{"formula": "TaNiAs2", "sg": "#62", "xc": "r2SCAN meta-GGA", "Ta-site V_zz [×10²¹ V/m²]": -7.15, "asymmetry parameter η of the Ta EFG tensor": 0.14, "unsigned quadrupole coupling constant (QCC) of Ta [MHz]": 548, "highest-frequency Ta NQR line [MHz]": 117, "Ni-site V_zz [×10²¹ V/m²]": -2.87, "asymmetry parameter η of the Ni EFG tensor": 0.31}
{"formula": "BaCaMg2Sn2", "sg": "#164", "xc": "r2SCAN meta-GGA", "Ba-site V_zz [×10²¹ V/m²]": -2.12, "asymmetry parameter η of the Ba EFG tensor": 0.00, "unsigned quadrupole coupling constant (QCC) of Ba [MHz]": 12.1, "highest-frequency Ba NQR line [MHz]": 6.06, "Ca-site V_zz [×10²¹ V/m²]": 0.05, "asymmetry parameter η of the Ca EFG tensor": 0.00}
{"formula": "Ta2CrRh", "sg": "#123", "xc": "r2SCAN meta-GGA", "Ta-site V_zz [×10²¹ V/m²]": 1.56, "asymmetry parameter η of the Ta EFG tensor": 0.00, "unsigned quadrupole coupling constant (QCC) of Ta [MHz]": 119, "highest-frequency Ta NQR line [MHz]": 25.6, "Cr-site V_zz [×10²¹ V/m²]": 2.53, "asymmetry parameter η of the Cr EFG tensor": 0.00}
{"formula": "Ca2Ir2In", "sg": "#15", "xc": "r2SCAN meta-GGA", "Ca-site V_zz [×10²¹ V/m²]": 3.13, "asymmetry parameter η of the Ca EFG tensor": 0.66, "unsigned quadrupole coupling constant (QCC) of Ca [MHz]": 3.09, "highest-frequency Ca NQR line [MHz]": 0.631, "In-site V_zz [×10²¹ V/m²]": -17.1, "asymmetry parameter η of the In EFG tensor": 0.56}
{"formula": "TiNb12Al3", "sg": "#47", "xc": "r2SCAN meta-GGA", "Ti-site V_zz [×10²¹ V/m²]": -0.57, "asymmetry parameter η of the Ti EFG tensor": 0.72, "unsigned quadrupole coupling constant (QCC) of Ti [MHz]": 3.43, "highest-frequency Ti NQR line [MHz]": 0.693}
{"formula": "Sc2Ru5GaB2", "sg": "#127", "xc": "r2SCAN meta-GGA", "Sc-site V_zz [×10²¹ V/m²]": -2.55, "asymmetry parameter η of the Sc EFG tensor": 0.98, "unsigned quadrupole coupling constant (QCC) of Sc [MHz]": 13.6, "highest-frequency Sc NQR line [MHz]": 2.61, "Ga-site V_zz [×10²¹ V/m²]": 3.56, "asymmetry parameter η of the Ga EFG tensor": 0.00}
{"formula": "Ca3SiP4", "sg": "#62", "xc": "r2SCAN meta-GGA", "Si-site V_zz [×10²¹ V/m²]": -2.58, "asymmetry parameter η of the Si EFG tensor": 0.55}
{"formula": "Sr2HoCu2GaO7", "sg": "Ima2", "xc": "r2SCAN+U", "Sr-site V_zz [×10²¹ V/m²]": -3.32, "asymmetry parameter η of the Sr EFG tensor": 0.44, "unsigned quadrupole coupling constant (QCC) of Sr [MHz]": 24.5, "highest-frequency Sr NQR line [MHz]": 4.02, "Cu-site V_zz [×10²¹ V/m²]": -9.37, "asymmetry parameter η of the Cu EFG tensor": 0.05}
{"formula": "Na5InSe4", "sg": "#11", "xc": "r2SCAN+rVV10", "In-site V_zz [×10²¹ V/m²]": -2.08, "asymmetry parameter η of the In EFG tensor": 0.47, "unsigned quadrupole coupling constant (QCC) of In [MHz]": 38.8, "highest-frequency In NQR line [MHz]": 6.35}
{"formula": "K2PbCu(NO2)6", "sg": "Fmmm", "xc": "r2SCAN+U", "Cu-site V_zz [×10²¹ V/m²]": -15.6, "asymmetry parameter η of the Cu EFG tensor": 0.15, "unsigned quadrupole coupling constant (QCC) of Cu [MHz]": 82.9, "highest-frequency Cu NQR line [MHz]": 41.6}
{"formula": "Sc8IrPd2", "sg": "#12", "xc": "r2SCAN meta-GGA", "Pd-site V_zz [×10²¹ V/m²]": -8.59, "asymmetry parameter η of the Pd EFG tensor": 0.33, "unsigned quadrupole coupling constant (QCC) of Pd [MHz]": 137, "highest-frequency Pd NQR line [MHz]": 40.3}
{"formula": "KRh2P2", "sg": "#139", "xc": "r2SCAN meta-GGA", "P-site V_zz [×10²¹ V/m²]": -3.48, "asymmetry parameter η of the P EFG tensor": 0.00}
{"formula": "NiPdIrO6", "sg": "P-31c", "xc": "r2SCAN+U", "Ni-site V_zz [×10²¹ V/m²]": 0.24, "asymmetry parameter η of the Ni EFG tensor": 0.00, "unsigned quadrupole coupling constant (QCC) of Ni [MHz]": 0.949, "highest-frequency Ni NQR line [MHz]": 0.474, "O-site V_zz [×10²¹ V/m²]": -10.1, "asymmetry parameter η of the O EFG tensor": 0.38}
{"formula": "PbZrGeO5", "sg": "#15", "xc": "r2SCAN meta-GGA", "Pb-site V_zz [×10²¹ V/m²]": -30.5, "asymmetry parameter η of the Pb EFG tensor": 0.93, "Zr-site V_zz [×10²¹ V/m²]": -13.1, "asymmetry parameter η of the Zr EFG tensor": 0.60, "unsigned quadrupole coupling constant (QCC) of Zr [MHz]": 55.8, "highest-frequency Zr NQR line [MHz]": 15.8}
{"formula": "La2FeN3", "sg": "C2/c", "xc": "r2SCAN meta-GGA", "Fe-site V_zz [×10²¹ V/m²]": 3.07, "asymmetry parameter η of the Fe EFG tensor": 0.81}
{"formula": "TaMo", "sg": "Cmmm", "xc": "r2SCAN meta-GGA", "Ta-site V_zz [×10²¹ V/m²]": 3.32, "asymmetry parameter η of the Ta EFG tensor": 0.91, "unsigned quadrupole coupling constant (QCC) of Ta [MHz]": 255, "highest-frequency Ta NQR line [MHz]": 49.7, "Mo-site V_zz [×10²¹ V/m²]": -1.66, "asymmetry parameter η of the Mo EFG tensor": 0.35}